Calculated properties

ThPd2Tl (Fm-3m); DFT-r2SCAN; total magnetic moment per atom 0.00 μB per atom
rhombohedral YH2Br (R-3m); r2SCAN+rVV10; total magnetic moment per atom 0.00 μB per atom
monoclinic Na2Zn2O3 (C2/m); DFT-r2SCAN; total magnetic moment per atom 0.00 μB per atom
Ca3CdN (Pm-3m); DFT-r2SCAN; total magnetic moment per atom 0.00 μB per atom
In4As2Se3 (Imm2); r2SCANh; total magnetic moment per atom 0.00 μB per atom
rhombohedral Tl4BSe3Br (R3m); DFT-r2SCAN; total magnetic moment per atom 0.00 μB per atom
CuAuI2 (Pccm); optB86b-vdW; total magnetic moment per atom 0.00 μB per atom
hexagonal KScO2 (P6_3/mmc); r2SCAN+rVV10; total magnetic moment per atom 0.00 μB per atom